Calculated properties

Q: What does LDA give for ordered Cs₂Cd₀.₅Zn₀.₅Sn (C2/m)?
A: The formation energy per atom is -0.3 eV atom⁻¹.

Task: estimate the MS0 result for MoGaOF₂ (P4/mmm) (remark: doubtful: it includes the strain energy of another functional's geometry).
Answer: formation energy per atom -1.4 eV atom⁻¹

Q: What does PET-OMat-S (machine-learned potential) give for CrFe₆Ge₆ (P6/mmm)?
A: The formation energy per atom is -0.1 eV atom⁻¹.

Q: What does PBEsol give for Pb₃Sn₂S₂Te₃ (R3m)?
A: The formation energy per atom is -0.4 eV atom⁻¹.